First-principles data

## unsaturated bond on a Ga atom bonded to three N atoms, close to the interface of SiO<sub>2</sub> on the polar faces of GaN, 0.7 Å into the GaN from interface 1, the Ga face, (0001), of GaN against SiO2, total charge 0, reaction: Ga• + H2S → Ga-SH + H
LC-ωPBE results
remark: one path at one site in one model; the dangling bond's spin starts on another atom; a route with other bond changes is lower; the released atom ends up bonded, not free; not checked against measurements
forward energy barrier: 1.77 eV
reverse reaction barrier: 1.16 eV

## near-interface As-Ga3 dangling bond for HfO<sub>2</sub> on GaAs(110), 1.2 Å into the GaAs from interface 2, the lower (110) face of GaAs against HfO2, total charge 0, reaction: As• + NH3 → As-NH2 + H
LC-ωPBE results
remark: one path at one site in one model; the released atom ends up bonded, not free; not checked against measurements
forward energy barrier: 2.60 eV
reverse reaction barrier: 0.29 eV
energy of the final state relative to the initial state: 2.30 eV

## a regular Hf-O bond near the interface of orthorhombic HfO2(100) on amorphous SiO2, 0.6 Å into the orthorhombic HfO2 from interface 1, total charge 0, reaction: Hf-O + H2O → Hf-OH + H-O
RPBE results
remark: one path at one site in one model; a route with other bond changes is lower; not checked against measurements
forward energy barrier: 1.13 eV
reverse reaction barrier: 0.51 eV

## Si dangling bond back-bonded to three C atoms near the Al<sub>2</sub>O<sub>3</sub>/4H-SiC(0001) interface, 0.9 Å into the 4H-SiC from interface 1, the Si face, (0001), of 4H-SiC against Al2O3, total charge 0, reaction: Si-H + H′2 → Si-H′ + HH′
HISS results
remark: one path at one site in one model; the same calculation in HSE06 missed its lab check
forward energy barrier: 2.06 eV
reverse reaction barrier: 2.05 eV
energy of the final state relative to the initial state: 0.01 eV

## an As dangling bond (backed by two Ga and one As) near the interface of Al2O3 on As-terminated GaAs(001), 1.6 Å into the GaAs from interface 2, the lower As-terminated (001) face of GaAs against Al2O3, total charge 0, reaction: As• + NH3 → As-NH2 + H
r2SCAN+rVV10 results
remark: one path at one site in one model; the released atom ends up bonded, not free; an end point may not be fully relaxed; the bonds that change differ from those named; more than one step, with one saddle converged; the path dips below its start; the reactants have a lower arrangement; not checked against measurements
forward energy barrier: 0.40 eV

## intact Si–O bond near the interface between SiO<sub>2</sub> and Si(001), 0.5 Å into the Si from interface 1, total charge 0, reaction: Si-O + H2O → Si-OH + H-O
r2SCAN+rVV10 results
remark: one path at one site in one model; not checked against measurements
forward energy barrier: 1.49 eV
reverse reaction barrier: 0.76 eV
energy of the final state relative to the initial state: 0.73 eV

## O(Hf)3 dangling-bond defect near the a-HfO<sub>2</sub>/ML-WS<sub>2</sub> interface, 1.8 Å into the amorphous HfO2 from interface 1, total charge 0, reaction: O-H + H′2 → O-H′ + HH′
RPBE results
remark: one path at one site in one model; an end point may not be fully relaxed; more than one step, with one saddle converged; not checked against measurements
forward energy barrier: 1.08 eV

## Ge dangling bond with three Ge back-bonds in the near-interface region of Ge(001) covered by GeO<sub>2</sub>, 1.5 Å into the Ge from interface 2, total charge 0, reaction: Ge• + H2O → Ge-OH + H
RPBE results
remark: one path at one site in one model; more than one step, with one saddle converged; no saddle lies above both ends; not checked against measurements
forward energy barrier: 1.87 eV

## two-Si-backed N dangling-bond trap near Si<sub>3</sub>N<sub>4</sub> on polar-face Al<sub>0.25</sub>Ga<sub>0.75</sub>N, 2.7 Å into the amorphous Si3N4 from interface 1, the metal face, (0001), of Al0.25Ga0.75N against Si3N4, total charge +1, reaction: among the atoms of N-H + H on an anion, a step that breaks Al-H, N-H and N-H and forms H-H and N-H
HISS results
remark: one path at one site in one model; a more direct path may be much lower; not checked against measurements
forward energy barrier: 2.65 eV
reverse reaction barrier: 2.56 eV

## SiO<sub>2</sub>/Si<sub>0.75</sub>Ge<sub>0.25</sub>(001) strained to Si, Si dangling bond (backed by two Si and one Ge, a model of the Pb1 centre) near the interface, 1.0 Å into the Si0.75Ge0.25 from interface 1, total charge 0, reaction: Si-F + H2O → Si-OH + HF
DFT-r2SCAN results
remark: one path at one site in one model; a higher saddle may be missing; not checked against measurements
forward energy barrier: 1.39 eV
reverse reaction barrier: 1.00 eV

## Ge dangling bond with three Ge back-bonds in the near-interface region of Ge(001) covered by Al<sub>2</sub>O<sub>3</sub>, 0.6 Å into the Ge from interface 2, the lower (001) face of Ge against Al2O3, total charge 0, reaction: among the atoms of Ge• + HCl, a step that breaks O-Al, Al-Cl, O-H and Al-Cl and forms Ge-Cl, Ge-H and Al-O
LC-ωPBE results
remark: one path at one site in one model; a more direct path may be much lower; not checked against measurements
forward energy barrier: 2.83 eV
reverse reaction barrier: 0.74 eV

## two-Al-backed O dangling-bond trap near the amorphous Al<sub>2</sub>O<sub>3</sub>/single-layer MoS<sub>2</sub> interface, 2.1 Å into the amorphous Al2O3 from interface 2, total charge 0, reaction: O-H → bare O + H on a nearby anion
HISS results
remark: one path at one site in one model; not checked against measurements
forward energy barrier: 1.52 eV
reverse reaction barrier: 0.49 eV
energy of the final state relative to the initial state: 1.03 eV

## an O vacancy near the interface of orthorhombic Hf0.5Zr0.5O2(100) on amorphous Al2O3, 2.3 Å into the amorphous Al2O3 from interface 1, total charge 0, reaction: the O vacancy + H2 → 2 H on its cations
RPBE results
remark: one path at one site in one model; not checked against measurements
forward energy barrier: 0.85 eV
reverse reaction barrier: 1.93 eV
energy of the final state relative to the initial state: -1.08 eV

## a Ga dangling bond (backed by three N) near the interface of SiO2 on the polar faces of Al0.25Ga0.75N, 0.6 Å into the Al0.25Ga0.75N from interface 1, the metal face, (0001), of Al0.25Ga0.75N against SiO2, total charge 0, reaction: among the atoms of Ga• + HCl, a step that breaks Ga-Cl, Ga-H, Ga-O and Cl-H and forms Al-Cl and O-H
DFT-r2SCAN results
remark: one path at one site in one model; a more direct path may be much lower; may include a change elsewhere in the stack; not checked against measurements
forward energy barrier: 0.03 eV
reverse reaction barrier: 0.96 eV

## near-interfacial In DB backed by one O and two P in the Al<sub>2</sub>O<sub>3</sub>/InP(001) heterostructure (In-terminated substrate), 0.5 Å into the InP from interface 1, the upper cation-terminated (001) face of InP against Al2O3, total charge 0, reaction: In-H → bare In + H in a nearby bond
RPBE results
remark: one path at one site in one model; the bonds that change differ from those named; not checked against measurements
forward energy barrier: 1.27 eV
reverse reaction barrier: 0.53 eV
energy of the final state relative to the initial state: 0.74 eV

## Si dangling bond with three Si back-bonds in the near-interface region of Si(001) covered by HfO<sub>2</sub>, 0.7 Å into the Si from interface 2, the lower (001) face of Si against HfO2, total charge 0, reaction: Si• + HF → Si-F + H
HISS results
remark: one path at one site in one model; the released atom ends up bonded, not free; more than one step, with one saddle converged; the reactants have a lower arrangement; a carrier stays in the bands, so the reacting atoms have another charge; not checked against measurements
forward energy barrier: 0.25 eV

## a Si dangling bond (backed by one Ge, one O and one Si) near the interface of HfO2/SiO2 on Si0.75Ge0.25(001) strained to Si, 0.6 Å into the Si0.75Ge0.25 from interface 1, the upper (001) face of Si0.75Ge0.25 against SiO2, total charge 0, reaction: Si-F → bare Si + F in a nearby bond
DFT-r2SCAN results
remark: one path at one site in one model; the bonds that change differ from those named; a higher saddle may be missing; more than one step, with one saddle converged; a lower spin state wasn't relaxed; not checked against measurements
forward energy barrier: 2.88 eV
reverse reaction barrier: 0.60 eV

## two-Si-backed N dangling-bond trap near Si<sub>3</sub>N<sub>4</sub> on polar-face GaN, 2.7 Å into the amorphous Si3N4 from interface 1, the Ga face, (0001), of GaN against Si3N4, total charge 0, reaction: N-H + H′2 → N-H′ + HH′
HISS results
remark: one path at one site in one model; more than one step, with one saddle converged; only one step of a longer route, starting from an intermediate; not checked against measurements
forward energy barrier: 1.42 eV

## Si dangling bond back-bonded to three C atoms near the SiO<sub>2</sub>/4H-SiC(11-20) interface, 0.8 Å into the 4H-SiC from interface 1, total charge +1, reaction: Si-H + H on an anion → bare Si + H2
DFT-HSE06 results
remark: one path at one site in one model; the H2 is bound to the site; this method missed its lab check
forward energy barrier: 0.94 eV
reverse reaction barrier: 0.10 eV
energy of the final state relative to the initial state: 0.84 eV

## an O dangling bond (backed by one Al and one H) near the interface of amorphous Al2O3 on monolayer WSe2, 0.9 Å into the amorphous Al2O3 from interface 2, total charge 0, reaction: O-H + H′2 → O-H′ + HH′
RPBE results
remark: one path at one site in one model; an end point may not be fully relaxed; not checked against measurements
forward energy barrier: 1.56 eV
reverse reaction barrier: 1.55 eV
energy of the final state relative to the initial state: 0.00 eV

## regular Hf-O bond in the near-interface region of HfO<sub>2</sub> on the (001) surface of Ge, 1.8 Å into the amorphous HfO2 from interface 1, the upper (001) face of Ge against HfO2, total charge 0, reaction: among the atoms of Hf-O + HF, a step that breaks O-Hf, O-Hf, O-Hf, O-Hf, Hf-O and O-H and forms O-Hf and O-H
HISS results
remark: one path at one site in one model; a more direct path may be much lower; not checked against measurements
forward energy barrier: 1.84 eV
reverse reaction barrier: 2.54 eV

## threefold-coordinated Ge with two Si and one Ge neighbours and an unpaired dangling bond, near SiO<sub>2</sub> on relaxed Si<sub>0.5</sub>Ge<sub>0.5</sub>(001), 1.4 Å into the Si0.5Ge0.5 from interface 1, total charge 0, reaction: Ge• + HF → Ge-F + H
r2SCAN+rVV10 results
remark: one path at one site in one model; the released atom ends up bonded, not free; not checked against measurements
forward energy barrier: 1.71 eV
reverse reaction barrier: 1.20 eV
energy of the final state relative to the initial state: 0.51 eV

## regular Al–O bond, near-interface, Al<sub>2</sub>O<sub>3</sub> on GaN(0001), 1.1 Å into the amorphous Al2O3 from interface 2, the N face, (000-1), of GaN against Al2O3, total charge 0, reaction: among the atoms of Al-O + HF, a step that breaks Al-O and O-H and forms Al-O and O-H
HISS results
remark: one path at one site in one model; a more direct path may be much lower; not checked against measurements
forward energy barrier: 2.60 eV
reverse reaction barrier: 2.17 eV

## near-interface O vacancy in Al<sub>2</sub>O<sub>3</sub>/Al<sub>0.25</sub>Ga<sub>0.75</sub>N(0001), 4.7 Å into the amorphous Al2O3 from interface 2, the N face, (000-1), of Al0.25Ga0.75N against Al2O3, total charge +1, reaction: H in the O vacancy → the vacancy + H on a nearby anion
HISS results
remark: one path at one site in one model; not checked against measurements
forward energy barrier: 3.40 eV
reverse reaction barrier: 0.35 eV
energy of the final state relative to the initial state: 3.05 eV